Simulation summary

## In-Ga-Zn oxide (amorphous, 2:1:3 metal atomic ratio), O atom (bonded to 2 In and 2 Zn; to 2 In and 1 Zn without the defect; 2.73 Å from the defect) at interstitial H (charge -1; as a hydroxyl; nearest metals Zn at 2.6 Å, Zn at 2.6 Å, In at 2.6 Å, In at 2.8 Å and In at 2.8 Å)
r2SCAN results
remark: not checked against measurements; a learned potential made the glass; it may ionize in a larger cell; metals trap two of the electrons, and in HSE06 such forms are almost never as stable as charge +1; includes a lasting rearrangement of the glass; without the cell's charged background, about 0.2 eV higher per unit of positive charge; with the core hole its sign may differ
O 1s binding energy shift in the initial-state approximation, relative to the O mean in the pristine film: 0.07 eV
initial-state oxygen 1s core-electron binding energy minus that of the same atom without the defect: 0.29 eV

## a single Co adatom on Ti(0001) under 3% of biaxial tension
PBEsol results
remark: the adatom is metastable, as it's lower once it enters or rearranges the surface; functionals disagree on its spin
minimum adatom–Ti distance in the ground-state adsorption geometry: 2.26 Å
height above the topmost atom of the clean surface at the most stable adsorption site: 1.50 Å
adatom spin moment magnitude (Hirshfeld) at the preferred adsorption site: 0.03 Bohr magnetons

## h-BN-like ZnS with 8.33% Ca substitution on the cation sublattice, layers constrained to be planar, relaxed lattice parameters and positions (zero stress), one Zn₄₄Ca₄S₄₈ SQS, no configurational averaging
r2SCAN+rVV10 results
volume per cation site: 40.20 Å3
axial ratio: 1.453

## Si(110) slab with H atoms on the remaining surface sites, band of the bend of SiH bonded to three Si (4 modes per cell) at the reacting site after the step Br* + H* → HBr(g) (at two bonded surface atoms (Ge-Br and Ge-H)), simulation cell of 1.3 nm²
PBEsol results
remark: not checked against measurements; the product may have lower forms
IR intensity per cell with the field normal to the surface: 1.5 km/mol

## Ag/ML-WSe₂ (single adatom) at 1.5% biaxial tension
r2SCAN+rVV10 results
remark: this method missed its lab check on barriers
lowest-barrier direction's hop activation energy: 0.066 eV

## diamond-cubic germanium [Fd-3m], F interstitial defect paired with a vacancy, at the measured lattice, charge -1, spin 1, about Cs symmetry, nucleus: Ge with 4 Ge at 2.45 to 2.48 Å, 6.68 Å from the atom with the most spin, mean of 2 alike
HSE06 results
remark: the ground state is unsure; probably depends on the cell's size; the isotropic part lacks core polarization
smallest-magnitude principal value of the ⁷³Ge hyperfine tensor: -7.15 MHz
⁷³Ge principal hyperfine coupling constant of intermediate magnitude: -7.39 MHz
largest-magnitude principal value of the ⁷³Ge hyperfine tensor: -8.91 MHz

## Sr/Ta-codoped ZrO₂ in the antipolar Pbca phase, 6.25 cation% Sr and 12.5 cation% Ta, relaxed lattice parameters and positions (zero stress), one Zr₂₆Ta₄Sr₂O₆₄ SQS, no configurational averaging
r2SCAN+rVV10 results
remark: not checked against measurements
energy referenced to the polar Pca21 structure: -11.3 meV per formula unit

## an O dangling bond (backed by two Hf) with Cl in place of the O near the interface of amorphous HfO2 on monolayer MoS2, 1.2 Å into the amorphous HfO2 from interface 1
r2SCAN+rVV10 results
remark: one site in one model; not checked against measurements
passivation reaction energy (negative if exothermic) exchanging atoms with Cl2 molecules and O2 molecules (Fermi level at mid-gap of monolayer MoS2): -0.12 eV